Relaxed structures from a DFT study of N on O's site near the interface of Al2O3 on GaN(0001)

They can include metastable forms and reference structures, such as a clean host or a free molecule. Learned potentials proposed many of the starting structures, and made any amorphous part.

A periodic cell (Al52Ga75H4N76O78, charge -1), relaxed in HSE06:
285
Lattice="11.4785 0 0 -0.4415 11.47 0 -0.3313 -0.3754 23.6772" pbc="T T T"
N 5.596 3.243 0
N 10.961 4.778 0.035
N 0.794 10.086 0.043
N 8.742 2.454 0.116
N 2.535 4.009 0.066
N 7.864 5.498 0.053
N 6.543 0.17 0.246
N 0.344 1.683 0.188
N 4.756 6.27 0.2
N 6.967 8.551 0.163
N 3.905 9.361 0.205
N 1.689 7.066 0.258
N 10.05 7.829 0.297
N 9.157 10.883 0.292
Ga 5.165 1.489 0.673
Ga 2.168 2.201 0.681
Ga 10.487 3.024 0.729
Ga 7.356 3.736 0.67
Ga 4.311 4.466 0.748
Ga 2.548 10.634 0.737
Ga 1.211 5.235 0.755
Ga 9.602 5.982 0.763
Ga 6.565 6.748 0.782
Ga 3.481 7.571 0.829
Ga 0.346 8.355 0.831
Ga 5.672 9.827 0.83
Ga 10.969 11.34 0.792
Ga 8.306 0.733 0.851
Ga 8.691 9.076 0.885
N 5.189 1.443 2.673
N 2.117 2.205 2.666
N 10.508 2.978 2.702
N 7.401 3.731 2.681
N 4.308 4.494 2.721
N 1.226 5.265 2.721
N 9.622 6.012 2.735
N 6.536 6.79 2.744
N 2.542 10.627 2.71
N 10.957 11.377 2.74
N 8.293 0.693 2.782
N 3.439 7.566 2.768
N 0.357 8.334 2.771
N 8.727 9.091 2.812
N 5.652 9.857 2.771
Ga 3.433 0.942 3.337
Ga 0.357 1.704 3.344
Ga 5.643 3.219 3.328
Ga 2.546 3.981 3.346
Ga 7.852 5.5 3.349
Ga 6.511 0.189 3.366
Ga 8.737 2.489 3.358
Ga 10.948 4.75 3.372
Ga 4.766 6.274 3.357
Ga 1.672 7.04 3.385
Ga 10.063 7.798 3.379
Ga 6.961 8.571 3.406
Ga 3.869 9.362 3.371
Ga 0.799 10.116 3.398
Ga 9.185 10.885 3.394
N 6.521 0.185 5.32
N 3.424 0.94 5.304
N 0.35 1.696 5.311
N 8.746 2.473 5.322
N 5.645 3.228 5.296
N 2.539 3.987 5.314
N 10.946 4.75 5.335
N 7.855 5.52 5.309
N 4.761 6.293 5.315
N 1.665 7.043 5.34
N 10.066 7.808 5.336
N 3.867 9.361 5.327
N 0.786 10.109 5.347
N 9.19 10.883 5.346
N 6.97 8.591 5.351
Ga 5.187 1.451 5.945
Ga 7.411 3.741 5.941
Ga 4.313 4.502 5.921
Ga 6.534 6.796 5.945
Ga 3.433 7.57 5.948
Ga -0.084 -0.078 5.99
Ga 8.293 0.685 5.955
Ga 2.105 2.206 5.97
Ga 10.513 2.965 5.973
Ga 1.226 5.261 5.984
Ga 9.616 6.025 5.96
Ga 0.347 8.323 5.983
Ga 8.751 9.093 5.969
Ga 5.636 9.872 5.956
Ga 2.546 10.634 5.974
N 8.296 0.674 7.911
N 5.174 1.455 7.895
N 2.096 2.207 7.935
N 10.523 2.956 7.939
N 7.417 3.745 7.894
N 4.309 4.516 7.868
N 9.611 6.026 7.913
N 6.543 6.817 7.892
N 3.426 7.579 7.901
N 0.349 8.319 7.941
N 8.768 9.095 7.922
N 5.632 9.884 7.905
N 2.533 10.636 7.926
N -0.071 -0.087 7.951
N 1.218 5.264 7.96
Ga 6.513 0.206 8.546
Ga 8.739 2.459 8.533
Ga 5.636 3.242 8.494
Ga 2.57 3.982 8.548
Ga 4.769 6.304 8.484
Ga 6.98 8.62 8.509
Ga 3.862 9.37 8.539
Ga 3.42 0.94 8.588
Ga 0.353 1.677 8.636
Ga 10.906 4.753 8.578
Ga 7.846 5.532 8.551
Ga 1.677 7.06 8.575
Ga 10.068 7.793 8.583
Ga 0.792 10.09 8.616
Ga 9.197 10.885 8.575
N 5.633 3.269 10.416
N 4.783 6.328 10.407
N 6.992 8.675 10.441
N 6.49 0.251 10.492
N 3.394 0.94 10.545
N 8.74 2.465 10.47
N 2.597 3.985 10.514
N 7.816 5.541 10.512
N 10.071 7.761 10.538
N 3.849 9.385 10.481
N 9.221 10.894 10.523
N 0.349 1.65 10.638
N 10.874 4.753 10.552
N 1.695 7.038 10.56
N 0.802 10.029 10.584
Ga 7.39 3.728 11.046
Ga 1.22 5.226 11.012
Ga 10.47 2.94 11.148
Ga 4.378 4.564 11.07
Ga 6.514 6.878 11.064
Ga 3.491 7.593 11.083
Ga 8.775 9.118 11.092
Ga 5.632 9.927 11.055
Ga 8.281 0.681 11.162
Ga 5.156 1.531 11.151
Ga 2.125 2.229 11.239
Ga 2.538 10.627 11.218
Ga 9.532 6.03 11.273
Ga 0.338 8.247 11.257
Ga -0.509 11.284 11.303
H 8.316 0.645 12.701
O 1.072 5.054 12.843
O 6.595 7.4 12.823
O 4.833 1.942 12.91
O 7.31 3.397 12.868
O 4.748 4.785 12.916
O 3.883 7.506 12.881
O 9.082 8.978 12.921
O 5.334 9.987 12.871
O 1.82 2.491 13.084
O 10.371 3.023 13.079
O 9.034 6.151 13.13
O -0.246 10.744 13.103
O 2.555 10.857 13.106
O 0.224 7.882 13.169
Al 5.58 3.313 13.739
Al 8.149 7.688 13.665
Al 0.468 3.623 13.811
Al 5.3 8.372 13.805
Al 8.699 2.914 13.891
Al 4.01 6.074 13.924
Al 0.814 6.401 13.949
Al 4.169 10.874 13.929
Al 10.572 9.236 14.078
Al 1.117 11.189 14.335
Al 2.763 2.448 14.615
O 8.631 1.339 14.748
O -0.32 5.253 14.82
O 2.407 6.231 14.761
O 6.968 8.621 14.847
Al 9.313 5.75 14.921
O 5.489 0.482 14.997
O 4.086 3.616 14.999
O 5.085 6.866 15.043
O 4.25 9.412 14.969
O 9.636 7.633 15.112
O 0.383 0.82 15.207
O 2.985 0.782 15.249
O 6.636 2.986 15.211
O 8.959 4.028 15.185
O 9.433 10.259 15.216
O 0.692 9.671 15.251
Al 10.116 0.517 15.394
O 1.284 3.195 15.403
Al 6.993 1.172 15.574
O 7.516 5.948 15.637
Al 7.963 9.629 15.942
Al 6.495 7.323 16.122
Al 7.443 4.231 16.29
Al 4.474 0.854 16.499
Al 2.383 6.511 16.519
O 7.219 11.077 16.521
Al -0.197 5.052 16.626
Al 0.568 1.989 16.72
Al 4.325 3.984 16.738
Al 4.046 9.162 16.661
O 2.541 8.245 16.843
O 10.269 1.417 16.883
O 0.716 6.471 16.904
Al 0.954 9.168 16.917
O 9.702 5.82 16.979
Al 9.616 7.602 17.051
O 7.96 8.263 17.08
O 6.129 1.429 17.18
O 3.809 2.383 17.27
O 5.309 8.057 17.339
O 5.907 4.546 17.353
O 3.234 5.259 17.397
O 3.955 10.759 17.446
O -0.158 3.567 17.521
O 10.752 8.914 17.455
O 8.451 3.821 17.78
Al 7.106 0.336 18.047
Al 9.503 2.464 18.055
N 1.402 1.621 18.39
O 1.526 9.907 18.498
O 8.431 1.154 18.745
Al 9.069 5.321 18.738
Al 3.162 2.302 18.93
O 9.713 7.211 19.008
Al 5.06 7.692 19.06
Al 5.883 4.642 19.185
Al 10.252 9.294 19.152
O 5.883 10.768 19.231
Al 1.469 0.025 19.285
Al 0.442 3.147 19.308
O 8.647 10.094 19.347
O 2.184 3.793 19.403
Al 2.932 5.381 19.4
O 4.651 6.029 19.42
O 1.671 6.684 19.448
O 3.727 8.82 19.409
Al 4.075 10.655 19.361
O -0.681 11 19.402
O 3.456 0.606 19.646
O 10.41 2.208 19.564
O 10.665 4.906 19.588
Al 9.798 0.493 19.686
O 4.823 3.287 19.669
O 7.518 5.21 19.717
Al 1.923 8.478 19.657
Al -0.188 6.641 19.825
O 6.479 8.095 19.949
Al 7.087 9.688 19.882
O 0.108 8.507 20.098
O 1.594 -0.282 21.172
O 0.558 3.479 21.298
O 3.032 5.189 21.346
O 3.996 10.599 21.347
O 9.267 0.605 21.424
O 6.709 2.07 21.372
Al 5.227 2.947 21.505
O 2.038 8.655 21.479
O 3.427 2.296 21.572
O 8.922 3.846 21.586
O 5.797 4.78 21.564
O 10.82 6.335 21.575
O 7.227 9.746 21.649
Al 3.198 0.462 21.651
Al 10.62 4.481 21.714
Al 7.591 5.123 21.66
O 8.024 6.915 21.736
Al 2.244 3.647 21.826
O 4.828 7.642 21.765
O 10.014 9.253 21.752
Al 0.472 9.592 21.768
Al 8.327 2.128 21.899
Al 6.629 8.057 21.897
Al 4.479 5.899 22.018
Al 3.66 8.998 22.026
Al 9.64 7.511 22.146
Al 8.752 10.461 22.15
H 0.004 1.295 22.846
H 6.243 -0.235 22.904
H 1.355 6.725 22.918
N 3.104 0.512 23.653

A periodic cell (Al52Ga75H4N76O78, charge -1), relaxed in HSE06:
285
Lattice="11.4785 0 0 -0.4415 11.47 0 -0.3313 -0.3754 23.6772" pbc="T T T"
N 5.597 3.243 -0.002
N 10.962 4.778 0.033
N 0.795 10.085 0.042
N 8.743 2.454 0.114
N 2.535 4.008 0.065
N 7.864 5.497 0.052
N 6.544 0.169 0.244
N 0.345 1.683 0.187
N 4.757 6.27 0.199
N 6.968 8.551 0.161
N 3.906 9.361 0.203
N 1.689 7.065 0.257
N 10.051 7.828 0.295
N 9.157 10.882 0.29
Ga 5.165 1.489 0.671
Ga 2.168 2.201 0.679
Ga 10.488 3.024 0.728
Ga 7.357 3.736 0.668
Ga 4.312 4.466 0.747
Ga 2.548 10.633 0.736
Ga 8.306 0.732 0.849
Ga 1.212 5.235 0.754
Ga 9.602 5.982 0.761
Ga 6.566 6.747 0.78
Ga 3.481 7.57 0.827
Ga 0.346 8.354 0.83
Ga 5.672 9.826 0.828
Ga 10.97 11.339 0.791
Ga 8.691 9.075 0.883
N 5.19 1.443 2.672
N 2.118 2.205 2.665
N 10.509 2.977 2.7
N 7.402 3.73 2.68
N 4.309 4.493 2.72
N 1.227 5.264 2.72
N 9.623 6.012 2.733
N 6.537 6.789 2.743
N 2.543 10.626 2.709
N 10.958 11.377 2.738
N 8.294 0.693 2.78
N 3.439 7.565 2.766
N 0.358 8.334 2.769
N 8.728 9.091 2.81
N 5.652 9.856 2.769
Ga 3.434 0.941 3.336
Ga 0.358 1.704 3.342
Ga 5.644 3.219 3.326
Ga 2.547 3.981 3.344
Ga 7.853 5.5 3.348
Ga 6.512 0.189 3.365
Ga 8.737 2.489 3.356
Ga 10.948 4.749 3.37
Ga 4.767 6.274 3.355
Ga 1.672 7.039 3.383
Ga 10.063 7.798 3.377
Ga 6.961 8.57 3.404
Ga 3.87 9.361 3.369
Ga 0.799 10.115 3.397
Ga 9.186 10.885 3.392
N 6.521 0.184 5.319
N 3.425 0.94 5.302
N 0.351 1.696 5.31
N 8.747 2.472 5.32
N 5.646 3.227 5.294
N 2.54 3.987 5.313
N 10.947 4.75 5.333
N 7.855 5.52 5.307
N 4.762 6.293 5.314
N 1.665 7.042 5.338
N 10.066 7.808 5.335
N 6.97 8.591 5.349
N 3.868 9.36 5.325
N 0.787 10.109 5.346
N 9.19 10.883 5.345
Ga 5.187 1.451 5.943
Ga 7.412 3.74 5.94
Ga 4.314 4.502 5.919
Ga 6.535 6.796 5.943
Ga 3.433 7.569 5.947
Ga -0.083 -0.079 5.988
Ga 8.294 0.685 5.954
Ga 2.105 2.206 5.968
Ga 10.514 2.965 5.972
Ga 1.227 5.261 5.983
Ga 9.616 6.024 5.958
Ga 0.347 8.323 5.981
Ga 8.751 9.093 5.968
Ga 5.636 9.872 5.954
Ga 2.546 10.634 5.973
N -0.07 -0.087 7.949
N 8.297 0.674 7.909
N 5.174 1.455 7.893
N 2.097 2.206 7.934
N 10.523 2.956 7.937
N 7.418 3.745 7.892
N 4.31 4.516 7.867
N 9.612 6.025 7.912
N 6.543 6.817 7.89
N 3.426 7.579 7.899
N 0.349 8.319 7.939
N 8.769 9.095 7.92
N 5.632 9.884 7.903
N 2.534 10.636 7.925
N 1.219 5.264 7.959
Ga 6.514 0.206 8.544
Ga 8.74 2.458 8.532
Ga 5.637 3.242 8.492
Ga 2.571 3.982 8.547
Ga 7.846 5.532 8.55
Ga 4.77 6.304 8.482
Ga 6.981 8.62 8.508
Ga 3.863 9.369 8.538
Ga 3.421 0.94 8.586
Ga 0.353 1.677 8.634
Ga 10.907 4.752 8.576
Ga 1.677 7.06 8.573
Ga 10.068 7.792 8.581
Ga 0.792 10.089 8.614
Ga 9.198 10.885 8.573
N 5.633 3.268 10.414
N 4.784 6.328 10.405
N 6.993 8.675 10.439
N 6.49 0.251 10.49
N 3.394 0.94 10.543
N 8.74 2.464 10.468
N 2.597 3.984 10.512
N 7.816 5.541 10.511
N 10.071 7.761 10.536
N 3.85 9.385 10.48
N 9.222 10.894 10.522
N 0.349 1.65 10.636
N 10.874 4.752 10.551
N 1.696 7.037 10.559
N 0.803 10.029 10.582
Ga 7.391 3.728 11.045
Ga 1.22 5.226 11.011
Ga 5.157 1.531 11.149
Ga 10.47 2.939 11.146
Ga 4.379 4.564 11.068
Ga 6.515 6.878 11.062
Ga 3.491 7.593 11.082
Ga 8.776 9.118 11.09
Ga 5.633 9.927 11.053
Ga 8.281 0.681 11.16
Ga 2.126 2.228 11.238
Ga 2.539 10.627 11.217
Ga 9.533 6.029 11.272
Ga 0.339 8.247 11.255
Ga -0.509 11.284 11.302
H 8.316 0.646 12.699
O 1.073 5.053 12.841
O 6.596 7.4 12.822
O 4.834 1.941 12.908
O 7.311 3.395 12.866
O 4.749 4.784 12.914
O 3.884 7.505 12.88
O 9.082 8.978 12.919
O 5.335 9.987 12.869
O 1.82 2.49 13.083
O 10.372 3.023 13.078
O 9.035 6.151 13.129
O -0.245 10.744 13.102
O 2.556 10.857 13.105
O 0.225 7.882 13.167
Al 5.581 3.312 13.737
Al 8.149 7.688 13.664
Al 0.468 3.623 13.809
Al 5.301 8.372 13.803
Al 8.7 2.914 13.889
Al 4.01 6.073 13.923
Al 0.814 6.401 13.948
Al 4.17 10.874 13.928
Al 10.572 9.235 14.077
Al 1.118 11.188 14.334
Al 2.763 2.447 14.614
O 8.632 1.338 14.746
O -0.32 5.253 14.818
O 2.408 6.231 14.76
O 6.968 8.62 14.846
Al 9.313 5.75 14.919
O 5.49 0.482 14.995
O 4.086 3.616 14.997
O 5.086 6.866 15.041
O 4.251 9.412 14.967
O 9.636 7.633 15.11
O 0.384 0.82 15.205
O 2.985 0.781 15.247
O 6.636 2.985 15.209
O 8.96 4.027 15.183
O 0.692 9.671 15.249
O 9.433 10.259 15.215
Al 10.116 0.517 15.393
O 1.285 3.194 15.402
Al 6.993 1.172 15.572
O 7.516 5.948 15.636
Al 7.963 9.629 15.94
Al 6.495 7.323 16.12
Al 7.444 4.23 16.289
Al 4.475 0.853 16.498
Al 2.384 6.511 16.517
O 7.219 11.077 16.52
Al -0.196 5.051 16.624
Al 0.568 1.988 16.719
Al 4.325 3.984 16.736
Al 4.047 9.161 16.659
O 2.541 8.245 16.842
O 10.269 1.417 16.881
O 0.716 6.47 16.902
Al 0.955 9.168 16.916
O 9.702 5.819 16.977
Al 9.616 7.602 17.05
O 7.96 8.263 17.078
O 6.13 1.429 17.179
O 3.809 2.382 17.268
O 5.309 8.057 17.338
O 5.908 4.545 17.352
O 3.235 5.258 17.395
O 3.956 10.758 17.444
O -0.158 3.567 17.52
O 10.753 8.913 17.454
O 8.451 3.82 17.778
Al 7.107 0.335 18.046
Al 9.504 2.464 18.054
N 1.403 1.62 18.388
O 1.527 9.907 18.497
O 8.431 1.154 18.744
Al 9.069 5.321 18.736
Al 3.162 2.302 18.928
O 9.714 7.21 19.006
Al 5.061 7.691 19.059
Al 5.883 4.641 19.184
Al 10.252 9.294 19.151
O 5.884 10.768 19.229
Al 1.469 0.025 19.283
Al 0.442 3.147 19.306
O 8.648 10.094 19.345
O 2.185 3.793 19.401
Al 2.933 5.381 19.399
O 4.652 6.028 19.419
O 1.672 6.683 19.447
O 3.728 8.82 19.407
Al 4.075 10.655 19.359
O -0.68 11 19.4
O 3.456 0.605 19.645
O 10.411 2.208 19.562
O 10.666 4.905 19.586
Al 9.798 0.492 19.684
O 4.823 3.286 19.668
O 7.519 5.209 19.715
Al 1.923 8.478 19.655
Al -0.188 6.64 19.823
O 6.479 8.094 19.947
Al 7.088 9.687 19.881
O 0.108 8.506 20.096
O 1.595 -0.283 21.17
O 0.559 3.478 21.297
O 3.033 5.189 21.345
O 3.996 10.599 21.345
O 9.268 0.604 21.422
O 6.71 2.07 21.37
Al 5.227 2.946 21.504
O 2.038 8.655 21.477
Al 3.198 0.462 21.649
O 3.428 2.296 21.571
O 8.923 3.845 21.584
O 5.798 4.78 21.563
O 10.821 6.335 21.573
O 7.228 9.746 21.647
Al 10.621 4.48 21.712
Al 7.592 5.123 21.658
O 8.025 6.914 21.734
Al 2.245 3.646 21.825
O 4.829 7.642 21.764
O 10.015 9.252 21.75
Al 0.473 9.592 21.767
Al 8.328 2.127 21.897
Al 6.63 8.057 21.895
Al 4.48 5.899 22.017
Al 3.66 8.998 22.025
Al 9.641 7.51 22.144
Al 8.752 10.461 22.148
H 0.005 1.295 22.844
H 6.244 -0.235 22.902
H 1.355 6.725 22.916
N 3.105 0.512 23.651

A periodic cell (Al52Ga75H4N76O78, charge +2, net moment 1 μB), relaxed in HSE06:
285
Lattice="11.4785 0 0 -0.4415 11.47 0 -0.3313 -0.3754 23.6772" pbc="T T T"
N 2.545 3.992 0.046
N 8.766 2.457 0.141
N 10.973 4.777 0.149
N 7.888 5.498 0.061
N 0.805 10.076 0.052
N 6.552 0.174 0.241
N 0.348 1.682 0.204
N 4.756 6.268 0.18
N 6.973 8.557 0.158
N 3.918 9.369 0.185
N 1.697 7.058 0.261
N 10.058 7.83 0.306
N 9.167 10.891 0.28
Ga 5.176 1.479 0.681
Ga 2.165 2.195 0.703
Ga 7.38 3.741 0.691
Ga 4.318 4.473 0.75
Ga 2.555 10.623 0.744
Ga 10.495 3.003 0.796
Ga 1.249 5.237 0.799
Ga 9.596 6.004 0.821
Ga 6.57 6.752 0.774
Ga 3.491 7.579 0.822
Ga 0.353 8.348 0.847
Ga 5.679 9.83 0.829
Ga 10.975 11.331 0.802
Ga 8.313 0.727 0.86
Ga 8.695 9.087 0.885
N 5.191 1.444 2.667
N 2.119 2.203 2.673
N 10.511 2.972 2.741
N 7.402 3.73 2.684
N 4.311 4.49 2.711
N 1.24 5.26 2.743
N 6.537 6.788 2.736
N 2.548 10.624 2.708
N 10.96 11.373 2.745
N 8.294 0.692 2.786
N 9.621 6.015 2.767
N 3.444 7.566 2.76
N 0.361 8.328 2.779
N 8.729 9.092 2.811
N 5.654 9.857 2.767
Ga 3.438 0.937 3.341
Ga 5.645 3.217 3.333
Ga 6.514 0.185 3.368
Ga 0.362 1.694 3.362
Ga 8.732 2.484 3.376
Ga 2.556 3.975 3.363
Ga 10.953 4.751 3.391
Ga 7.847 5.501 3.364
Ga 4.769 6.274 3.354
Ga 1.682 7.042 3.394
Ga 10.063 7.805 3.393
Ga 6.962 8.569 3.405
Ga 3.876 9.358 3.372
Ga 0.802 10.111 3.4
Ga 9.185 10.883 3.401
N 6.514 0.184 5.319
N 3.422 0.937 5.302
N 0.346 1.693 5.32
N 8.734 2.472 5.332
N 5.64 3.226 5.294
N 2.539 3.984 5.322
N 10.942 4.751 5.344
N 7.845 5.518 5.317
N 4.757 6.291 5.311
N 1.664 7.042 5.344
N 10.06 7.81 5.344
N 3.865 9.357 5.325
N 0.783 10.106 5.344
N 9.181 10.883 5.349
N 6.963 8.589 5.35
Ga 5.181 1.452 5.948
Ga 4.312 4.503 5.927
Ga 11.387 -0.084 5.989
Ga 8.282 0.684 5.965
Ga 2.1 2.202 5.974
Ga 10.503 2.966 5.976
Ga 7.398 3.741 5.957
Ga 1.221 5.264 5.988
Ga 9.606 6.027 5.967
Ga 6.524 6.799 5.954
Ga 3.429 7.569 5.954
Ga 0.341 8.323 5.987
Ga 8.74 9.094 5.976
Ga 5.63 9.874 5.962
Ga 2.541 10.63 5.972
N -0.082 -0.1 7.94
N 8.28 0.669 7.917
N 5.166 1.455 7.893
N 2.088 2.2 7.933
N 10.505 2.954 7.933
N 7.397 3.742 7.906
N 4.307 4.514 7.869
N 9.596 6.023 7.915
N 6.531 6.816 7.898
N 3.421 7.574 7.903
N 0.339 8.313 7.938
N 8.756 9.09 7.923
N 5.623 9.887 7.909
N 2.525 10.627 7.917
N 1.207 5.264 7.955
Ga 8.726 2.453 8.54
Ga 5.621 3.233 8.516
Ga 2.565 3.983 8.534
Ga 4.762 6.297 8.5
Ga 6.971 8.617 8.521
Ga 3.857 9.363 8.545
Ga 6.5 0.207 8.567
Ga 3.419 0.925 8.577
Ga 0.333 1.665 8.616
Ga 10.896 4.748 8.575
Ga 7.836 5.528 8.563
Ga 1.671 7.058 8.577
Ga 10.06 7.786 8.589
Ga 0.785 10.081 8.614
Ga 9.188 10.877 8.577
N 5.601 3.257 10.445
N 4.77 6.319 10.422
N 6.974 8.675 10.448
N 6.457 0.267 10.515
N 3.384 0.921 10.526
N 8.715 2.46 10.471
N 2.584 3.987 10.485
N 10.859 4.747 10.542
N 7.799 5.536 10.521
N 10.058 7.755 10.537
N 3.841 9.383 10.48
N 9.205 10.887 10.516
N 0.313 1.633 10.598
N 1.688 7.038 10.554
N 0.795 10.02 10.571
Ga 1.205 5.227 10.987
Ga 2.093 2.213 11.134
Ga 10.448 2.933 11.129
Ga 7.366 3.725 11.05
Ga 4.349 4.563 11.091
Ga 6.5 6.879 11.075
Ga 3.478 7.597 11.087
Ga 8.761 9.115 11.093
Ga 5.616 9.935 11.066
Ga 8.263 0.677 11.168
Ga 5.101 1.538 11.192
Ga 2.522 10.616 11.22
Ga 9.521 6.026 11.277
Ga 0.325 8.243 11.261
Ga -0.525 11.268 11.293
H 8.316 0.604 12.7
O 1.074 5.042 12.815
O 6.582 7.394 12.837
O 7.264 3.364 12.867
O 3.886 7.539 12.884
O 9.069 8.971 12.916
O 5.328 10.015 12.879
O 4.654 2.01 12.974
O 1.823 2.433 12.951
O 4.717 4.778 12.952
O 10.367 3.026 13.061
O 9.024 6.145 13.135
O -0.242 10.673 13.072
O 2.55 10.847 13.107
O 0.22 7.852 13.157
Al 0.532 3.561 13.69
Al 8.141 7.687 13.665
Al 5.577 3.328 13.78
Al 5.309 8.401 13.806
Al 8.683 2.931 13.885
Al 4.03 6.112 13.912
Al 0.835 6.381 13.933
Al 4.153 10.875 13.955
Al 10.561 9.207 14.069
Al 1.1 11.125 14.318
Al 2.933 2.351 14.361
O 8.587 1.332 14.69
O 2.435 6.188 14.744
O 6.963 8.637 14.847
O -0.292 5.303 14.857
Al 9.347 5.755 14.911
O 5.47 0.511 15.01
O 0.344 0.838 15.039
O 4.28 9.429 14.984
O 4.139 3.502 15.071
O 5.08 6.88 15.066
O 9.61 7.651 15.098
O 2.987 0.762 15.246
O 6.668 2.992 15.22
O 1.407 3.182 15.207
O 8.956 4.05 15.173
O 9.423 10.279 15.204
Al 10.089 0.541 15.29
O 0.675 9.612 15.254
Al 6.979 1.189 15.574
O 7.527 5.966 15.71
Al 7.945 9.674 15.925
Al 6.497 7.349 16.128
Al 7.448 4.24 16.29
Al 0.546 2.128 16.371
Al 4.441 0.862 16.53
Al 2.475 6.513 16.479
O 7.227 11.128 16.536
Al -0.116 5.201 16.647
O 10.278 1.635 16.676
Al 4.098 9.176 16.67
Al 4.282 3.892 16.79
O 0.765 6.701 16.824
O 2.654 8.215 16.824
Al 0.946 8.909 16.87
O 9.751 5.876 16.985
Al 9.573 7.653 17.001
O 7.945 8.326 17.087
O 6.113 1.459 17.204
O 5.887 4.481 17.379
O 3.176 5.196 17.428
O 5.341 8.066 17.367
O 3.742 2.325 17.48
O 0.188 3.666 17.455
O 10.726 8.909 17.453
O 3.971 10.759 17.476
N 1.33 1.1 17.807
O 8.512 3.854 17.776
Al 9.52 2.458 17.997
Al 7.126 0.383 18.063
O 1.549 9.738 18.482
O 8.518 1.173 18.728
Al 9.067 5.396 18.697
O 9.678 7.245 19.05
Al 5.084 7.674 19.076
Al 10.253 9.263 19.145
Al 5.948 4.669 19.183
Al 1.563 -0.184 19.27
Al 3.556 2.357 19.274
O 5.903 10.814 19.252
O -0.616 10.991 19.339
O 10.661 2.173 19.367
Al 0.329 3.531 19.355
O 2.191 3.587 19.401
O 10.716 4.98 19.407
Al 2.929 5.311 19.365
O 4.662 5.995 19.405
O 8.687 10.14 19.389
Al 4.087 10.625 19.356
O 1.65 6.6 19.456
O 3.751 8.79 19.452
O 3.322 0.568 19.564
Al 9.881 0.489 19.67
O 7.561 5.228 19.721
Al 1.948 8.393 19.675
O 4.996 3.272 19.765
Al -0.219 6.667 19.848
Al 7.109 9.709 19.878
O 6.501 8.114 19.952
O 0.114 8.477 20.119
O 1.157 11.127 21.163
O 0.533 3.648 21.284
O 3.08 5.12 21.283
O 3.968 10.619 21.31
O 9.372 0.65 21.407
O 6.781 2.053 21.407
O 3.43 2.26 21.439
O 2.048 8.602 21.49
Al 5.347 2.97 21.647
O 8.986 3.852 21.591
O 5.846 4.796 21.594
O 10.768 6.296 21.574
O 7.244 9.776 21.647
Al 3.162 0.424 21.709
Al 7.632 5.146 21.678
O 8.024 6.93 21.745
O 4.842 7.637 21.75
Al 2.242 3.637 21.827
O 10.031 9.253 21.757
Al 0.479 9.541 21.792
Al 8.392 2.131 21.939
Al 6.64 8.08 21.897
Al 10.618 4.513 21.957
Al 4.495 5.896 21.998
Al 3.672 8.992 22.005
Al 8.779 10.485 22.135
Al 9.629 7.522 22.16
H 6.266 -0.228 22.9
H -0.02 1.288 22.863
H 1.364 6.718 22.921
N 3.104 0.519 23.652
N 5.274 2.867 23.663
